First-principles data

At the DFT-PBEsol level, BaMnAs (space group P4/nmm) (remark: doubtful) shows a magnetocrystalline anisotropy (positive for an easy axis) of 0.152 meV/atom.